DFT results

the aqueous conversion of [Pb(NH3)2(H2O)2]²⁺ (seesaw, singlet) to [Pb(NH3)2(H2O)3]²⁺ (square pyramidal, singlet), balanced by liquid water
functional: ωB97M-V/SMD//B3LYP-D4 with 12 explicit outer waters and a learned potential's vibrations
remark: not checked against measurements; unsure by about 10 kJ/mol
standard Gibbs energy change at 25 °C: 3.0 kJ/mol

SiClI2 on the Si-terminated (111) surface of NiSi2
functional: rev-vdW-DF2
sum of net atomic Bader charges over the adsorbate: -0.22 e
adsorption-induced work function shift Δφ for a surface area of 1.15 nm² per adsorbate: 0.14 eV
ω_max of the adsorbate (harmonic): 498 1/cm

gaseous CH2NMe2⁺, singlet, cation of: dimethylaminomethyl radical
functional: ωB97X-D3(BJ)
total Hirshfeld charge of the CH2 moiety: 0.41 e
Hirshfeld charge on N: 0.02 e
Hirshfeld partial charge of each CH3 moiety: 0.29 e

Hf0.5Zr0.5O2 with the monoclinic P21/c structure, Y acceptors on 6.25% of the cation sublattice, O-site vacancies (1.56%) providing charge compensation, zero stress, one Hf15Zr15Y2O63 special quasirandom structure (SQS)
functional: r2SCAN+rVV10
CN_eff(Y): 6.8
mean bond distance of Y to its bonded neighbours: 2.266 Å
CN_eff(Hf): 6.6
mean bond distance of Hf to its bonded neighbours: 2.123 Å
CN_eff(Zr): 6.6
mean bond distance of Zr to its bonded neighbours: 2.137 Å